Q: What does r²SCAN give for the barium molybdenum nitride Ba<sub>2</sub>Mo<sub>2</sub>N<sub>5</sub> (space group No. 12)?
A: The ħω_p is 1.64 eV, the rms band velocity at the Fermi level is 3.91 ×10⁵ m/s, the resistivity–mean free path product (ρλ) is 71.8 ×10⁻¹⁶ Ω m², the smallest intraband plasma frequency is 0.18 eV, the maximum plasma frequency is 2.77 eV and the ρλ product along the best axis is 25.1 ×10⁻¹⁶ Ω m².

Q: What does r²SCAN give for Na2LiMgH5 (space group Cmc21)?
A: The splitting of the top two valence bands is 0.20 eV.

Q: What does r2SCAN+U give for Mo<sub>2</sub>O<sub>8</sub>S (space group No. 4)?
A: The heat of formation is -1.78 eV/atom.

Q: What does r²SCAN give for CaAsO3 (space group P-1)?
A: The d<sub>NN</sub>(As–O) is 1.67 angstrom and the d<sub>NN</sub>(Ca–O) is 2.27 angstrom.

Q: What does r²SCAN give for pinchite (Cl<sub>2</sub>Hg<sub>5</sub>O<sub>4</sub>)?
A: The d<sub>NN</sub>(Hg–O) is 2.04 angstrom and the d<sub>NN</sub>(Hg–Cl) is 2.95 angstrom.

Q: What does r2SCAN+rVV10 give for Cs2ThSe3 (space group C2/m)?
A: The calculated E<sub>gap</sub> is 2.76 eV.

Task: estimate the r2SCAN+rVV10 shifted to the HSE06 gap result for Li<sub>3</sub>CmTe<sub>3</sub> (space group No. 148).
Answer: real part of the refractive index at 589 nm with the electric field perpendicular to c 2.57 and index of refraction along c at a wavelength of 589 nm 2.58

Task: estimate the r²SCAN result for CaSc2Zn9 (space group R-3m).
Answer: V<sub>zz</sub>(Ca) 0.76 ×10²¹ V/m², calcium electric field gradient (EFG) asymmetry parameter 0.00, magnitude of C<sub>Q</sub>(Ca) 0.751 MHz, highest-frequency Ca NQR line 0.161 MHz, V<sub>zz</sub>(Sc) 0.80 ×10²¹ V/m² and scandium electric field gradient (EFG) asymmetry parameter 0.00

Q: What does r2SCAN shifted to the HSE06 gap give for the potassium rhodium neptunium sulfide KRhNpS<sub>3</sub> (space group No. 63)?
A: The refractive index for 589 nm light polarised parallel to the a-axis is 2.49, the n (E ∥ b, λ = 589 nm) is 2.42 and the index of refraction along c at a wavelength of 589 nm is 3.22.

Q: What does r²SCAN give for F<sub>6</sub>HHgK (space group No. 2)?
A: The potassium 3p occupation number per atom is 6.0, the potassium 3p band centre (filled states only, valence band top at zero) is -9.28 eV, the mercury 5d occupation number per atom is 9.1, the mercury 5d band centre (filled states only, valence band top at zero) is -6.18 eV, the hydrogen 1s occupation number per atom is 0.3 and the hydrogen 1s band centre (filled states only, valence band top at zero) is -4.77 eV.

Q: What does r2SCAN shifted to the HSE06 gap give for the bismuth cadmium oxide Bi<sub>2</sub>CdO<sub>6</sub> (space group No. 150)?
A: The real part of the refractive index at 589 nm with the electric field perpendicular to c is 2.58 and the index of refraction along c at a wavelength of 589 nm is 2.39.

Q: What does r²SCAN give for LaTaO4 (space group C2/c)?
A: The magnitude of C<sub>Q</sub>(Ta) is 1964 MHz and the highest-frequency Ta NQR line is 421 MHz.

Task: estimate the r²SCAN result for the Sr-La-Zn compound SrLa<sub>2</sub>Zn (space group No. 123).
Answer: reflectivity for light of wavelength 450 nm 61 %, reflectivity for light of wavelength 550 nm 55 %, reflectivity for light of wavelength 633 nm 58 % and reflectivity for light of wavelength 650 nm 60 %

Q: What does r²SCAN give for the palladium indium sulfide Pd<sub>8</sub>In<sub>2</sub>S (space group No. 123)?
A: The ħω_p is 3.02 eV, the rms band velocity at the Fermi level is 4.23 ×10⁵ m/s, the resistivity–mean free path product (ρλ) is 25.6 ×10⁻¹⁶ Ω m², the smallest intraband plasma frequency is 2.74 eV, the maximum plasma frequency is 3.15 eV and the ρλ product along the best axis is 21.8 ×10⁻¹⁶ Ω m².

Task: estimate the r2SCAN + SOC result for Li2Ba2TeO6 (space group R-3m).
Answer: band gap E<sub>g</sub> including spin-orbit coupling (r2SCAN) 3.60 eV

Q: What does r2SCAN + SOC give for AlCsHP (space group No. 186)?
A: The magnitude of the valence-band spin splitting is 18 meV and the conduction band spin-splitting energy is 0.00 meV.

Task: estimate the r²SCAN result for the Y-Ag-Ga compound Y<sub>2</sub>AgGa<sub>2</sub> (space group No. 127).
Answer: lightness in the CIE L*a*b* color space 74, a* (CIELAB colour) 8, b* coordinate in CIELAB colour space 6 and chroma C* 10

Task: estimate the r2SCAN+rVV10 shifted to the HSE06 gap result for antifluorite Cl<sub>6</sub>K<sub>2</sub>Re.
Answer: refractive index n (λ → ∞) 1.86, electronic part of the relative permittivity (ε<sub>el</sub>) 3.46, refractive index at 589 nm 1.92, Abbe no. 17, lowest photon energy with direct absorption coefficient α<sub>dir</sub> ≥ 1 μm⁻¹ 3.23 eV and calculated excess of the optical onset over the energy gap 0.51 eV

Task: estimate the r2SCAN+U result for the cesium ytterbium cobalt oxide CsYbCoO<sub>3</sub> (space group No. 63).
Answer: d<sub>NN</sub>(Co–O) 1.93 angstrom, d<sub>NN</sub>(Yb–O) 2.26 angstrom and d<sub>NN</sub>(Cs–O) 3.15 angstrom

Q: What does r2SCAN+rVV10 give for the francium silver gallium chloride Fr<sub>2</sub>AgGaCl<sub>6</sub> (space group No. 225)?
A: The silver 4d occupation number per atom is 9.9, the silver 4d band centre (filled states only, valence band top at zero) is -1.79 eV, the gallium 4s occupation number per atom is 0.9, the gallium 4s band centre (filled states only, valence band top at zero) is -7.59 eV, the gallium 4p occupation number per atom is 1.5 and the chlorine 3p occupation number per atom is 5.6.

Task: estimate the r²SCAN result for γ-MnP<sub>4</sub>.
Answer: bandgap pressure coefficient α<sub>P</sub> 13.2 meV/GPa, calculated dE_g/d ln V -1.88 eV, calculated rate of change of the minimum vertical gap with the natural logarithm of volume -1.88 eV and incompressibility K 143 GPa

Q: What does r²SCAN give for the Sc-Cu-Au compound Sc<sub>4</sub>CuAu<sub>3</sub> (space group No. 166)?
A: The average net Bader charge per Sc atom is 1.63 e, the average net Bader charge per Cu atom is -1.06 e and the average net Bader charge per Au atom is -1.82 e.

Task: estimate the r2SCAN+rVV10 result for BiAlS3 (space group Ama2).
Answer: magnitude of C<sub>Q</sub>(Al) 7.59 MHz and highest-frequency Al NQR line 2.13 MHz

Q: What does r2SCAN+U give for CuMg14NiO16 (space group Pmmm)?
A: The bandgap pressure coefficient α<sub>P</sub> is -8.4 meV/GPa, the calculated dE_g/d ln V is 1.42 eV, the logarithmic derivative of the magnetic moment with respect to volume is 0.19 and the incompressibility K is 169 GPa.